DFT results

Calculations on Au in an interstitial position (Au(i)) in β-Si3N4 (P6_3/m) (charge -2, spin 1/2, about Cs symmetry, nucleus: N with 3 Si at 1.69 to 1.82 Å, 1.82 Å from the atom with the most spin, mean of 2 alike) with r2SCAN on HSE06 geometries (remark: this charge is never the stable one; in a test radical the isotropic part was over 25% off the all-electron value) yield an isotropic ¹⁴N hfcc of 28.3 MHz and a dipolar hyperfine coupling T of ¹⁴N (A∥ = A_iso + 2T) of 1.84 MHz.
Calculations on the aqueous cleavage of the Si-H bond of Si(OSiH3)(SiH3)(OH)-H (a cluster model of silicon with oxygen) by HF (with 3 extra explicit water molecules and 1 M etchant, via an associative route) with B3LYP-D4/C-PCM (remark: this method missed its lab check) yield a free energy rise between the two structures that determine the ωB97M-V barrier (25 °C) of 82.1 kJ/mol.
With PBEsol on HSE06 geometries, we obtain for the model's 32 O atoms bonded to two Hf and one Si in the amorphous HfSiO4 in a stack of HfSiO4/Si(001) interface (remark: atoms' shifts narrowly missed their lab check; one small model of the interface) a mean initial-state O 1s BE shift vs. the mean line inside the a-HfSiO4 of 0.28 eV, a lowest initial-state O 1s BE shift with respect to the average line position inside the a-HfSiO4 of -0.51 eV and a highest O 1s core-level BE shift excluding final-state effects, referenced to the mean line inside the amorphous HfSiO4 of 0.98 eV.
With ωB97M-V//ωB97X-D3(BJ), we obtain for the gas-phase ion-pair formation e⁻ + PMe3 → PMe2⁺ + CH3⁻ + e⁻ (remark: not checked against measurements) a 0 K thermochemical threshold energy of 10.86 eV.
Calculations on CH3NH2 adsorbed on Si-terminated NiSi2(111) with r2SCAN+rVV10//rev-vdW-DF2 (remark: the same calculation in rev-vdW-DF2 missed its lab check) yield an adsorption energy E_ads (negative = bound) of -1.26 eV and a ΔEf (vs. CH4(g), NH3(g), H2(g)) of -0.11 eV.
With r2SCAN+rVV10, we obtain for antipolar orthorhombic (Pbca) Hf0.5Zr0.5O2 with Y on 6.25% of the cation sites, Gd on 6.25% of the cation sites and compensating vacancies on 3.12% of the O sites (stress-free, one quasi-random Hf14Zr14Y2Gd2O62 cell) a CN_eff(Y) of 6.6, an average first-shell bond length of Y of 2.277 Å, a CN_eff(Hf) of 6.6, an average first-shell bond length of Hf of 2.125 Å, a CN_eff(Zr) of 6.6 and an average first-shell bond length of Zr of 2.143 Å.
Calculations on an O atom (bonded to 3 In and 1 Zn; 2.88 Å from the defect) at an O vacancy holding one H (charge -1; as H on metal; the missing O was bonded to 3 In and 1 Ga; nearest metals Ga at 2.0 Å, In at 2.2 Å, In at 2.3 Å, In at 2.7 Å and In at 3.0 Å) in low-density non-crystalline InGaZnO4 (mass density 5.53 g/cm³) with HSE06 on r2SCAN geometries (remark: such values missed their lab check; a learned potential made the glass; metals trap two of the electrons, and in HSE06 such forms are almost never as stable as charge +1) yield a C_Q (e²qQ/h) of ¹⁷O of 1.58 MHz.
With rev-vdW-DF2, we obtain for Al4Cu9 (P-43m) a formation energy per atom of -0.21 eV/atom. Experimentally, Al4Cu9 (P-43m) has a formation enthalpy of -294 kJ/mol (298 K).
With r2SCAN+rVV10 on rescaled rev-vdW-DF2 geometries, we obtain for Zn in place of one Al atom 2.8 Å below the Al-terminated RuAl(100) surface (remark: the same calculation in rev-vdW-DF2 missed its lab check on pure metals) a Zn-for-Al substitution energy vs. solid zinc and aluminum of 1.63 eV and a ΔE_seg (this site minus the equivalent site at 5.8 Å depth) of -0.19 eV.
With RPBE on r2SCAN geometries, we obtain for vacancy-mediated Al diffusion in W (Pm-3n) (occupying the W lattice site, associated with a missing W atom) (remark: the same calculation in r2SCAN missed its lab check on differences between solutes) an intrinsic diffusion activation energy (equilibrium vacancies) of 6.05 eV and an activation energy of diffusion at a fixed vacancy concentration of 2.59 eV.
Calculations on dissociative electron attachment to gas-phase SnBr3I yielding SnBr3⁻ + I with ωB97M-V//ωB97X-D3(BJ) (remark: not checked against measurements) yield a 0 K thermochemical threshold energy of -1.74 eV.
Calculations on a 3-layer stack of H-MoTe2 in AbA BaB AbA stacking (sites lettered from the bottom, anions in capitals) with DFT-LDA (remark: not checked against measurements) yield a vdW gap d_vdW between layers 1 and 2 from the bottom (atomic plane to atomic plane) of 3.287 Å and a vdW gap d_vdW between layers 2 and 3 from the bottom (atomic plane to atomic plane) of 3.287 Å.